## Ca8MnGe2O14 (No. 44)
r2SCAN results
net magnetic moment μ: 0.12 μB/atom

## EuNi2Cd9 (No. 191)
PBE+U results
net magnetic moment μ: 0.59 μB/atom

## Mo4Mn2TlO17 (P-3m1)
PBE+U results
net magnetic moment μ: 0.29 μB/atom

## Mo2PTe2 (No. 166)
r²SCAN+rVV10 results
net magnetic moment μ: 0.22 μB/atom

## spinel CdCr2S4 (No. 227)
PBEsol results
net magnetic moment μ: 0.86 μB/atom
lab value: saturation moment per atom 0.843 μB (spinel)

## FeAlNAs (No. 156)
PBE results
remark: not the ground state
net magnetic moment μ: 0.91 μB/atom

## rutile FeF2 (No. 136), -1% biaxial strain parallel to (001)
PBE+D2 results
net magnetic moment μ: 0.00 μB/atom
lab value: FeF2 (amorphous): saturation moment per atom 1.3 μB (film, approximate; saturated at high field, below 21 K, magnetization)

## SrFeOTe (Cmcm)
HSEsol results
net magnetic moment μ: 1.00 μB/atom

## Fe4Ni (C2/m), -1.5% biaxial strain in the (100) plane
PBE results
net magnetic moment μ: 2.04 μB/atom
lab value: unstrained Fe0.8Ni0.2 (alloy): saturation moment per atom 2.22 μB

## CoNiSn2 (No. 25), uniaxial strain ε = +2.4% along [100]
r2SCAN results
net magnetic moment μ: 0.27 μB/atom

## BaFe2HfO6 (No. 155)
RPBE results
net magnetic moment μ: 0.63 μB/atom

## NiSO3F (P21/c)
r2SCAN results
net magnetic moment μ: 0.00 μB/atom